DFT results

Y₂ZrInN in P4/mmm was studied in SevenNet-0 (machine-learned potential) (remark: without LO-TO splitting), where its highest optical phonon frequency at Γ equals 368 cm⁻¹.

TePCl in P3m1 was studied in HSE06+D3, where its maximum phonon frequency at Γ (simulation cell) equals 370.6 cm⁻¹.

CuAgZnGeS₄ in I4̄ (under +1.12% shear between [110] and [001]) was studied in HSE06, where its computed smallest direct gap equals 1.607 eV, its E_strained − E_unstrained equals 0.293 meV/atom and its tangential stress equals 0.409 GPa.

CaMn2NAs in Cmcm was studied in WC, where its largest local spin magnetic moment μ_spin equals 2.284 μB.

LiBiCl6 in P312 was studied in PBEsol, where its E_form equals -0.85 eV/atom.

HfZrO₄ in I4₁/a was studied in r2SCAN, where its average volume per atom equals 11.1 A^3/atom.

Within PBEsol, MoNb₃C₂N₂ in P3m1 is found to have a lowest zone-center optical phonon frequency (negative if imaginary) of 130.5 cm⁻¹, a basal-plane resistivity due to electron-phonon scattering at 300 K of 18.48 μΩ-cm, a c-axis electron-phonon resistivity at 300 K of 154.2 μΩ-cm, an electron-phonon mass enhancement parameter λ of 0.254 and an electron mean free path (EMFP) at 300 K of 8.167 nm.

TiV₂Ir in P4₂/mmc was studied in LDA, where its E_form equals -0.54 eV/atom.

ErWO₄ in Cmmm was studied in PBEsol, where its average volume per atom equals 12.8 A^3/atom.

SrRh2B2N in I4/mmm was studied in r2SCAN, where its density of states N(E) averaged over approximately E_F ± 0.2 eV equals 0.230 states/eV per atom, its orientationally averaged unscreened plasma frequency equals 4.701 eV, its basal-plane Drude plasma energy ħω_p equals 5.533 eV, its c-axis Drude plasma frequency equals 2.251 eV, its orientationally averaged ρλ figure of merit equals 16.27 10⁻¹⁶ Ω m² and its basal-plane ρλ equals 11.69 10⁻¹⁶ Ω m².

RhAl₃S₆ in R3̄ was studied in LDA, where its lowest zone-center optical phonon frequency (negative if imaginary) equals 144.4 cm⁻¹.

Within rSCAN, NbTaWMo in Pmmm is found to have a density of states N(E) averaged over approximately E_F ± 0.2 eV of 0.637 states/eV per atom and an average electron speed at the Fermi level of 7.301 10⁵ m/s.